Calculated properties

formula  system  functional  remark  avg. energy of the Hf d level in the CB (vs. VBM) [eV]  E_min − E_VBM for the Hf d level in the conduction band [eV]  upper edge of the Hf d level in the conduction band relative to the VBM [eV]  electron occupancy of the resonant Hf d level in the CB [%]  Hf character of the Hf d level in the conduction band [%]
InGaZnO4:Hf (R3m) at a doping concentration of 4.9×10²⁰ cm⁻³ (4% of In replaced)  crystal with Ga and Zn in separate layers, periodic array of neutral dopants, at the undoped r2SCAN lattice, site symmetry 3m, no spin-orbit coupling  DFT (r2SCAN)  not checked against measurements; another form is close in energy, and other methods may prefer it  5.01  4.82  5.40  0.0  34